CrPd9Al2 (P4/mmm) was studied in DFT (r2SCAN), where its average Bader charge of Cr equals 1.03 e, its average Bader charge of Pd equals -0.50 e and its average Bader charge of Al equals 1.74 e.
Within DFT (r2SCAN), ZrTa2W (P4/mmm) is found to have an average Bader charge of Zr of 0.83 e, an average Bader charge of Ta of -0.01 e and an average Bader charge of W of -0.82 e.
Within DFT (r2SCAN), Pd8AsP2 (C2/m) is found to have an average Bader charge of Pd of -0.03 e, an average Bader charge of As of 0.12 e and an average Bader charge of P of 0.06 e.
Ba2Ir2InSn3 (Cm) was studied in DFT (r2SCAN), where its average Bader charge of Ba equals 1.24 e, its average Bader charge of Ir equals -1.42 e, its average Bader charge of In equals 0.12 e and its average Bader charge of Sn equals 0.08 e.
Within r2SCAN+rVV10, Cs2Ce2MgSe6 (C2/m) is found to have an average Bader charge of Cs of 0.80 e, an average Bader charge of Ce of 1.86 e, an average Bader charge of Mg of 1.69 e and an average Bader charge of Se of -1.17 e.
Within DFT (r2SCAN), GaAl2 (Fddd) is found to have an average Bader charge of Ga of -0.82 e and an average Bader charge of Al of 0.41 e.
Within DFT (r2SCAN), Ca2CoIn8 (P4/mmm) is found to have an average Bader charge of Ca of 1.28 e, an average Bader charge of Co of -0.46 e and an average Bader charge of In of -0.26 e.
Within DFT (r2SCAN), SrPdAl4 (Cmcm) is found to have an average Bader charge of Sr of 1.24 e, an average Bader charge of Pd of -3.38 e and an average Bader charge of Al of 0.54 e.
SrRhGa4 (Pmma) was studied in DFT (r2SCAN), where its average Bader charge of Sr equals 1.33 e, its average Bader charge of Rh equals -1.13 e and its average Bader charge of Ga equals -0.05 e.
Within r2SCAN+U, LiCeP4O12 (C2/c) is found to have an average Bader charge of Li of 0.91 e, an average Bader charge of Ce of 2.37 e, an average Bader charge of P of 3.88 e and an average Bader charge of O of -1.57 e.
Within DFT (r2SCAN), CoIr6Pt (C2/m) is found to have an average Bader charge of Co of 0.60 e, an average Bader charge of Ir of -0.07 e and an average Bader charge of Pt of -0.16 e.
Within DFT (r2SCAN), Li2In (Cmcm) is found to have an average Bader charge of Li of 0.85 e and an average Bader charge of In of -1.69 e.